First-principles data

Calculations on dissolved Mo in NiAl (Pm-3m) (rich limits set by the pure elements or spontaneous vacancies, ignoring other compounds) with RPBE on r2SCAN geometries (remark: the same calculation in r2SCAN missed its lab check; this route is in doubt) yield an activation energy for Ni-vacancy-mediated diffusion at equilibrium under Ni-rich conditions, referenced to the most stable site of 4.22 eV and an equilibrium E_a for Ni-vacancy-assisted diffusion from the ground-state site, Al-rich of 2.32 eV.